Simulation summary

At the ωB97M(2)//PBE0-D3(BJ) level, the gas-phase reaction AlMe2Cl + HF → AlMeFCl + CH4 shows a reaction enthalpy at 298 K of -181.0 kJ/mol. According to r2SCAN-D4//ωB97X-D3(BJ), the gas-phase reaction HN(CH3)2 + Si(NH2)(OSiH3)3 → NH3 + Si(OSiH3)3(N(CH3)2) (second reactant: a molecular model of an amino group on oxide; surface modeled: silicon oxynitride) (remark: not checked against measurements) has a reaction enthalpy at 298 K of -3.3 kJ/mol. At the PW6B95-D3(BJ)//ωB97X-D3(BJ) level, the vapor-phase ligand metathesis of MoO$_2$F$_2$ with SiH$_2$Cl$_2$ giving MoH(O)$_2$F and SiHCl$_2$F (remark: not checked against measurements) shows a reaction enthalpy at 298 K of -17.4 kJ/mol. At the PBE0-D3(BJ)//ωB97X-D3(BJ) level, the gas-phase reaction MoOF4 + Si(OOH)(OSiH3)3 → Mo(OOSi(OSiH3)3)(OH)F4 (second reactant: a molecular model of a hydroperoxide; surface modeled: silica) (remark: not checked against measurements) shows a reaction enthalpy at 298 K of 5.7 kJ/mol. According to PW6B95-D3(BJ)//ωB97X-D3(BJ), the homogeneous gas reaction TiCl$_4$ + SiF$_2$ → Ti(SiClF$_2$)Cl$_3$ (bond insertion) (remark: the same calculation in ωB97M-V missed its lab check on transition metals' reaction enthalpies) has a reaction enthalpy at 298 K of -65.8 kJ/mol. At the r2SCAN-D4//ωB97X-D3(BJ) level, the gas-phase abstraction Pt(CH3)2(cod) + CH3 → Pt(CH2)(CH3)(cod) + CH4 (cod: 1,5-cyclooctadiene) (remark: the same calculation in ωB97M-V missed its lab check on transition metals' reaction enthalpies) shows a reaction enthalpy at 298 K of -36.2 kJ/mol. At the r2SCAN-D4//ωB97X-D3(BJ) level, the gas-phase ligand exchange Ti(N(CH3)2)3Cp + BH3 → TiH(N(CH3)2)2Cp + BH2N(CH3)2 (remark: not checked against measurements) shows a reaction enthalpy at 298 K of -88.6 kJ/mol. According to PW6B95-D3(BJ)//ωB97X-D3(BJ), the gas-phase reaction HfI4 + Si(NH2)4 → Hf(NH2)I3 + SiI(NH2)3 (second reactant: a molecular model of an amino group; surface modeled: silicon nitride) (remark: not checked against measurements; the pair has a much lower bound form, so the molecule may stay on the site instead) has a reaction enthalpy at 298 K of 42.9 kJ/mol. At the r2SCAN-D4//ωB97X-D3(BJ) (ωB97X-V for some structures) level, the oxidative addition reaction Ru(C$_6$H$_6$) + CH$_3$CH$_2$I → Ru(C$_2$H$_5$)(C$_6$H$_6$)I in the gas phase (remark: the same calculation in ωB97M-V missed its lab check on transition metals' reaction enthalpies) shows a reaction enthalpy at 298 K of -315.3 kJ/mol. According to PBE0-D3(BJ)//ωB97X-D3(BJ), the oxidative addition reaction Rh(acac)(g) + HCl(g) → RhH(acac)Cl(g) (acac: acetylacetonate) (remark: the same calculation in ωB97M-V missed its lab check on transition metals' reaction enthalpies; a ground state's spin is unsure) has a reaction enthalpy at 298 K of -159.4 kJ/mol. According to CCSD(T)//PBE0-D3(BJ), the gas-phase reaction CoCp(chd) + H2 → CoH(chd) + CpH (chd: 1,3-cyclohexadiene) (remark: not checked against measurements; a large T1 diagnostic) has a reaction enthalpy at 298 K of 271.7 kJ/mol. At the CCSD(T)//ωB97X-D3(BJ) level, the gas-phase reaction HfCl4 + cyclo[CH2SiH2CH2SiH2] → Hf(CH2SiH2CH2SiH2Cl)Cl3 (second reactant: a molecular model of a carbosilane ring of two Si; surface modeled: a low-k organosilicate) (remark: not checked against measurements; the new group bends back onto the metal, which a surface may not allow; the bond is only partly broken in the product) shows a reaction enthalpy at 298 K of -23.7 kJ/mol.